(101)-oriented alpha-cristobalite SiO2 with a silanol number of 4.9 OH/nm2 (all single silanols), reaction Si-O-H* + SiH(NMe2)3 → Si-O-SiH(NMe2)2* + HNMe2 (next cycle's ligand exchange; following O-H* + SiCl4 → O-SiCl3* + HCl and then O-SiCl3* + H2O → O-SiCl2(OH)* + HCl and then O-SiCl2(OH)* + H2O → O-SiCl(OH)2* + HCl and then O-SiCl(OH)2* + H2O → O-Si(OH)3* + HCl; the grafted Si is bonded to one O of the surface), 1.63 nm² supercell by transition-state theory on HSE06-D3(BJ)//r2SCAN+rVV10 with a ωB97M-V cluster correction (remark: r2SCAN+rVV10 missed its lab check on barriers) -> common logarithm of the rate coefficient in s⁻¹ for reaction from the adsorbed state at T = 100 °C 2.8, common logarithm of the rate coefficient in s⁻¹ for reaction from the adsorbed state at T = 200 °C 5.0, common logarithm of the rate coefficient in s⁻¹ for reaction from the adsorbed state at T = 300 °C 6.4, common logarithm of the rate coefficient in s⁻¹ for reaction from the adsorbed state at T = 400 °C 7.3